{"compound": "N on Si's site with added H near the interface of pseudomorphic Si0.75Ge0.25 on Si(001)", "system": "0.3 Å into the Si0.75Ge0.25 from interface 1", "method": "DFT-HSE06", "remark": "one site in one model", "spin-only total magnetic moment of the supercell, charge state +1 [μ_B]": 1, "max. Hirshfeld spin per atom (Ge, q = +1) [μ_B]": 0.41}
{"compound": "V_O–H complex near the Si(001)/Si4O5N2 interface", "system": "1.5 Å into the a-Si4O5N2 from interface 1", "method": "DFT-HSE06", "remark": "one site in one model; the passivant doesn't stay bonded at the defect; its rebonding leaves an atom further out short of a bond", "spin-only total magnetic moment of the supercell, charge state 0 [μ_B]": 1, "H–Si bond length, the shortest bond of the H atom, in charge state 0 [angstrom]": 1.488, "intrinsic atomic orbital charge, H atom, q = 0 [e]": -0.18, "max. Hirshfeld spin per atom (Si, q = 0) [μ_B]": 0.40}
{"compound": "(V_As + S) near the interface of cation-terminated In0.5Ga0.5As(001) with overlying Al2O3", "system": "In0.5Ga0.5As side, 2.0 Å from interface 1, i.e. the upper (001) face of In0.5Ga0.5As with cation termination meeting Al2O3", "method": "DFT-HSE06", "remark": "one site in one model", "spin-only total magnetic moment of the supercell, charge state 0 [μ_B]": 1, "S–Ga bond length, the shortest bond of the S atom, in charge state 0 [angstrom]": 2.324, "intrinsic atomic orbital charge, S atom, q = 0 [e]": -0.31, "max. Hirshfeld spin per atom (In, q = 0) [μ_B]": 0.35}
{"compound": "V_Ga near the HfO2/GaN(0001) interface", "system": "interface 1: Ga-polar GaN(0001) against HfO2, site 0.9 Å into GaN with 3 N and 1 O neighbours", "method": "DFT-HSE06", "remark": "one site in one model", "spin-only total magnetic moment of the supercell, charge state -2 [μ_B]": 1, "shortest N–N internuclear distance across the vacancy with defect charge q = -2 [angstrom]": 3.45, "max. Hirshfeld spin per atom (N, q = -2) [μ_B]": 0.76}
{"compound": "substitutional B on the Si sublattice with added H, close to the interface of SiO2 on Si(001) (model 2)", "system": "at a depth of 2.8 Å in the Si from interface 1", "method": "DFT-HSE06", "remark": "one site in one model", "spin-only total magnetic moment of the supercell, charge state -1 [μ_B]": 1, "max. Hirshfeld spin per atom (Si, q = -1) [μ_B]": 0.45}
{"compound": "interstitial C near the interface of amorphous HfO2 on amorphous InGaZn4O7", "system": "4.5 Å into the amorphous InGaZn4O7 from interface 2, bonded to 3 O at charge +4, bonded to 1 Ga + 2 O at charge +2", "method": "DFT-HSE06", "remark": "one site in one model; the defect moves or rebonds away from this site", "spin-only total magnetic moment of the supercell, charge state +3 [μ_B]": 1, "C–O bond length, the shortest bond of the C atom, in charge state +3 [angstrom]": 1.258, "intrinsic atomic orbital charge, C atom, q = +3 [e]": 0.73, "max. Hirshfeld spin per atom (Ga, q = +3) [μ_B]": 0.46}
{"compound": "N-decorated O vacancy near the interface of amorphous HfO2 on amorphous In3GaZn2O8", "system": "0.1 Å into the a-HfO2 from interface 1", "method": "DFT-HSE06", "remark": "one site in one model", "spin-only total magnetic moment of the supercell, charge state +5 [μ_B]": 0.00, "N–O bond length, the shortest bond of the N atom, in charge state +5 [angstrom]": 1.211, "intrinsic atomic orbital charge, N atom, q = +5 [e]": 0.33}
{"compound": "Ga vacancy near the pseudomorphic Al0.25Ga0.75N/GaN(0001) interface", "system": "1.0 Å into the GaN from interface 1 (Ga-face (0001) GaN against Al0.25Ga0.75N), site bonded to 4 N", "method": "DFT-HSE06", "remark": "one site in one model", "spin-only total magnetic moment of the supercell, charge state -3 [μ_B]": 0.00, "shortest N–N internuclear distance across the vacancy with defect charge q = -3 [angstrom]": 3.49}
{"compound": "Bi on Mo's site in free-standing monolayer 2H-MoTe2", "method": "DFT-HSE06", "remark": "the spin is unsure; may be a broken-symmetry spin state; such sites, shapes and spins missed their lab check", "overall spin moment when the charge is -1 [μ_B]": 0.0}
{"compound": "interstitial-type H defect near the boundary of non-crystalline HfO2 on non-crystalline Al2O3", "system": "5.8 Å from interface 1 in a-HfO2, bonded to 1 O for q = +1 and to 3 Hf for q = -1", "method": "DFT-HSE06", "remark": "one site in one model; its depth differs with its charge", "spin-only total magnetic moment of the supercell, charge state -1 [μ_B]": 0.00, "H–Hf bond length, the shortest bond of the H atom, in charge state -1 [angstrom]": 2.058, "intrinsic atomic orbital charge, H atom, q = -1 [e]": -0.29}
{"compound": "an N vacancy with added 2 H near the interface of Al2O3 on GaN(0001)", "system": "6.2 Å into the GaN from interface 2, the N face, (000-1), of GaN against Al2O3", "method": "DFT-HSE06", "remark": "one site in one model", "spin-only total magnetic moment of the supercell, charge state -1 [μ_B]": 0.00}
{"compound": "one N atom on a free-standing trigonal-prismatic (1H) MoS2 monolayer with one upper-plane S atom exchanged for O", "system": "at the penetration transition state", "method": "rev-vdW-DF2 on r2SCAN+rVV10 geometries", "net spin magnetic moment μs [μ_B]": 1}
{"compound": "hydrogen interstitial (H_i) in the vicinity of the SiO2–4H-SiC(11-20) interface", "system": "in 4H-SiC at 6.8 Å from interface 1, charge-dependent bonding: 1 C + 1 Si (+1), 4 Si (-1)", "method": "DFT-HSE06", "remark": "one site in one model", "spin-only total magnetic moment of the supercell, charge state 0 [μ_B]": 1, "intrinsic atomic orbital charge, H atom, q = 0 [e]": 0.02, "max. Hirshfeld spin per atom (H, q = 0) [μ_B]": 0.28}
{"compound": "single Br atom on free-standing monolayer h-BN with a four-atom hole (one N and its three neighbours) whose 6 edge atoms are each terminated by one H", "system": "at its lowest-energy site", "method": "HSE06-D3(BJ) on r2SCAN+rVV10 geometries", "net spin magnetic moment μs [μ_B]": 1, "calculated band gap at Γ for a periodic sheet of 74 atoms [eV]": 1.30}
{"compound": "one H atom on free-standing monolayer h-BN with a Stone-Wales defect", "system": "the relaxed defect's two sides differ, and one is called the upper, where it lands from below", "method": "HSE06-D3(BJ) on r2SCAN+rVV10 geometries", "remark": "the atom heals the defect", "net spin magnetic moment μs [μ_B]": 1, "calculated band gap at Γ for a periodic sheet of 72 atoms [eV]": 2.06}
{"compound": "O vacancy with 2 H atoms added near the interface of a HfO2/SiO2 gate stack on Si0.75Ge0.25(001) strained to Si", "system": "in amorphous SiO2 on top of Si0.75Ge0.25(001), 2.8 Å away from their boundary, interface 1", "method": "DFT-HSE06", "remark": "one site in one model", "spin-only total magnetic moment of the supercell, charge state 0 [μ_B]": 0.00}
{"compound": "P substituting for Cl in free-standing monolayer BiOCl", "method": "DFT-HSE06", "remark": "the same atoms are lower as another defect; a carrier spreads over the cell; such sites, shapes and spins missed their lab check", "overall spin moment when the charge is +1 [μ_B]": 1, "shortest P–O interatomic distance at charge +1 [angstrom]": 1.62, "Bader partial charge on the P atom, cell charge +1 [e]": 1.35}
{"compound": "Al substituting for Si near the Si3N4/Al0.25Ga0.75N interfaces on both polar faces", "system": "2.6 Å inside a-Si3N4, from interface 1, the metal face (0001) of Al0.25Ga0.75N against Si3N4, at a 4-fold N-coordinated site", "method": "DFT-HSE06", "remark": "one site in one model; the defect moves or rebonds away from this site", "spin-only total magnetic moment of the supercell, charge state +2 [μ_B]": 1, "Al–H bond length, the shortest bond of the Al atom, in charge state +2 [angstrom]": 1.688, "intrinsic atomic orbital charge, Al atom, q = +2 [e]": 0.99, "max. Hirshfeld spin per atom (N, q = +2) [μ_B]": 0.46}
{"compound": "Al2O3/Al0.25Ga0.75N(0001) interface with a nearby nitrogen vacancy", "system": "interface 2: N-polar Al0.25Ga0.75N(000-1) against Al2O3, site 0.9 Å into Al0.25Ga0.75N with 1 Al and 3 Ga neighbours", "method": "DFT-HSE06", "remark": "one site in one model", "spin-only total magnetic moment of the supercell, charge state -1 [μ_B]": 0.00, "shortest Ga–Ga internuclear distance across the vacancy with defect charge q = -1 [angstrom]": 2.59}
{"compound": "oxygen vacancy complexed with nitrogen in the vicinity of the interface of amorphous Al2O3 with bixbyite-type In2O3(001)", "system": "site in bixbyite In2O3, depth 2.4 Å, origin at interface 1", "method": "DFT-HSE06", "remark": "one site in one model; the defect moves or rebonds away from this site", "spin-only total magnetic moment of the supercell, charge state +4 [μ_B]": 1, "N–O bond length, the shortest bond of the N atom, in charge state +4 [angstrom]": 1.322, "intrinsic atomic orbital charge, N atom, q = +4 [e]": 0.11, "max. Hirshfeld spin per atom (N, q = +4) [μ_B]": 0.51}
{"compound": "one H2 molecule on free-standing graphene with a four-atom hole (one C and its three neighbours)", "system": "at the penetration transition state", "method": "rev-vdW-DF2 on r2SCAN+rVV10 geometries", "remark": "the spin state depends on the k-mesh", "net spin magnetic moment μs [μ_B]": 0.01}
{"compound": "oxygen vacancy near the a-ZrO2/a-Al2O3 interface", "system": "distance to interface 1 = 0.0 Å, in a-Al2O3, nearest neighbors 2 × Al, 1 × Zr", "method": "DFT-HSE06", "remark": "one site in one model", "spin-only total magnetic moment of the supercell, charge state +2 [μ_B]": 0.00, "shortest Al–Al internuclear distance across the vacancy with defect charge q = +2 [angstrom]": 3.45}
{"compound": "N_O near the a-SiO2/a-InGaZnO4 interface", "system": "2.5 Å from interface 1 in a-InGaZnO4, coordinated by 1 Ga, 1 In and 1 Zn", "method": "DFT-HSE06", "remark": "one site in one model", "spin-only total magnetic moment of the supercell, charge state +4 [μ_B]": 1, "N–O bond length, the shortest bond of the N atom, in charge state +4 [angstrom]": 1.282, "intrinsic atomic orbital charge, N atom, q = +4 [e]": 0.15, "max. Hirshfeld spin per atom (N, q = +4) [μ_B]": 0.56}
{"compound": "H interstitial near SiO2 on both polar faces of Al0.25Ga0.75N", "system": "N-face (000-1) Al0.25Ga0.75N/amorphous SiO2 interface 2, 2.4 Å on the a-SiO2 side, bonded to 1 O in charge state +1, to 1 Ga in charge state -1", "method": "DFT-HSE06", "remark": "one site in one model", "spin-only total magnetic moment of the supercell, charge state +1 [μ_B]": 0.00, "H–O bond length, the shortest bond of the H atom, in charge state +1 [angstrom]": 1.028, "intrinsic atomic orbital charge, H atom, q = +1 [e]": 0.40}